Computed values

Q: What does r²SCAN+rVV10 give for monoclinic CaLaCuMnO₆ [Pc]?
A: The bulk modulus is 182 GPa.

Q: What does r2SCAN meta-GGA give for orthorhombic NaBe₄N₃ (sodium beryllium nitride) [Cmcm]?
A: The bulk modulus is 166 GPa.

Task: estimate the r2SCAN meta-GGA result for rhombohedral Cd₃IrO₆ (cadmium iridium oxide) [R3].
Answer: bulk modulus 135 GPa

Q: What does r2SCAN meta-GGA give for FeCoP [F-43m]?
A: The bulk modulus is 178 GPa.

Task: estimate the r2SCAN meta-GGA result for tetragonal Cr₅B₂As [I4/mcm].
Answer: bulk modulus 141 GPa

Task: estimate the r²SCAN+rVV10 result for TeO3 [R-3c].
Answer: bulk modulus 118 GPa

Task: estimate the r2SCAN meta-GGA result for LaNi6Si4 [P-6m2].
Answer: bulk modulus 175 GPa

Task: estimate the r²SCAN+U result for monoclinic MgNiO(BO₃) [P2₁/c].
Answer: bulk modulus 150 GPa

Task: estimate the r2SCAN meta-GGA result for monoclinic BeMnF₆ (beryllium manganese fluoride) [P2₁/c].
Answer: bulk modulus 19 GPa

Q: What does r2SCAN meta-GGA give for orthorhombic ScGa intermetallic [Cmcm]?
A: The bulk modulus is 83 GPa.

Task: estimate the r2SCAN meta-GGA result for monoclinic CoPdS₂ (cobalt palladium sulfide) [C2].
Answer: bulk modulus 81 GPa

Task: estimate the r2SCAN meta-GGA result for hexagonal Sc₂Mo₃Mn₄Ga₃C₆ [P6̄2m].
Answer: bulk modulus 159 GPa

Q: What does r2SCAN meta-GGA give for trigonal CaScIO₆ [P3̄1c]?
A: The bulk modulus is 100 GPa.

Q: What does r2SCAN meta-GGA give for trigonal Ti₂Co₆NiSi₃ (titanium cobalt nickel silicide) [P3̄m1]?
A: The bulk modulus is 206 GPa.

Task: estimate the r²SCAN+U result for Cs13Fe17O32 [I-4].
Answer: bulk modulus 66 GPa

Q: What does r2SCAN meta-GGA give for tetragonal vanadium monophosphide (VP) [I4₁md]?
A: The bulk modulus is 187 GPa.

Task: estimate the r²SCAN+D4 result for monoclinic La₂I₃Br₂ [P2₁/m].
Answer: bulk modulus 22 GPa

Q: What does r2SCAN meta-GGA give for Ta4H3 [I-43d]?
A: The bulk modulus is 217 GPa.

Q: What does r2SCAN meta-GGA give for rhombohedral Ti₂B₂N [R3̄m]?
A: The bulk modulus is 270 GPa.

Task: estimate the r²SCAN+U result for Li4SrLa15Co4O32 [C2].
Answer: bulk modulus 145 GPa

Task: estimate the r2SCAN meta-GGA result for monoclinic ZrTiVMn₂Ni [Cm].
Answer: bulk modulus 109 GPa

Q: What does r²SCAN+rVV10 give for trigonal NaSr₂CdSnBi [P3m1]?
A: The bulk modulus is 34 GPa.

Task: estimate the r²SCAN+U result for rhombohedral CaMnFe₄O₈ (calcium manganese iron oxide) [R3m].
Answer: bulk modulus 158 GPa

Q: What does r2SCAN meta-GGA give for Cs2InSbCl6 [Fm-3m]?
A: The bulk modulus is 18 GPa.